| Compound | Space group | Method | Result |
|---|---|---|---|
| Pb$_2$Bi$_2$O$_2$S$_3$ | C2/m | DFT-HSE06 | calculated least direct gap 1.78 eV |
| NiAs-type RhTe(10$\bar{1}$0) surface | - | PET-MAD, on a structure that it relaxed and DFT didn't | adsorption energy of O by a learned potential, which relaxed the structure 1.82 eV; adsorption energy of OH by a learned potential, which relaxed the structure 0.34 eV; adsorption energy of O less that of OH by a learned potential, which relaxed the structure 1.48 eV |
| PbThF$_6$ | P$\bar{6}$m2 | r²SCAN+rVV10 | volume 14 Å³/atom |
| Lu$_3$InSe$_6$ | R$\bar{3}$ | r²SCAN+rVV10 | calculated least direct gap 2.01 eV |